DFT results

With HSE06, we obtain for LaPaO4 (space group I41/a) a mean atomic volume of 14.0 Å^3/atom.

Calculations on a (11-20) slab of Sc9Zr4Re23 (space group P31m) with r2SCAN yield a surface energy of 2.68 J/m2.

With r2SCAN, we obtain for the (001) surface of Sc2CO (space group I41/amd) a surface energy of 1.31 J/m2.

With r²SCAN+rVV10, we obtain for simple cubic tin a magnetic moment of 0.00 μB per atom.

With the study of doping limits (r²SCAN+rVV10, against HSE06's band edges), we obtain for CsSrSb (space group P4/nmm) a p-type pinning energy relative to the VBM of 0.62 eV and an n-type dopability limit below the conduction-band minimum (CBM) of -0.51 eV.

Calculations on CsBa11La4Au24Zn8 (space group P6/mmm) (face: (0 0 1)) with r2SCAN yield an E_surf of the energetically most favourable (001) termination of 0.16 J/m2 and a Φ_(001) (most stable termination) of 1.86 eV.

With r²SCAN+rVV10, we obtain for CsBa3(CN2)(N3)F4 (space group Cmme) a crystal density of 4.43 g/cc, a signed distance to the hull of all other phases (positive above) of 17 meV atom⁻¹ and an E_coh per atom of 5.20 eV per atom.

Calculations on the (11-20) surface of LaMgNTe (space group R3m) with r2SCAN yield a ΔE_ads of undissociated H2 at the r²SCAN level of -0.10 eV.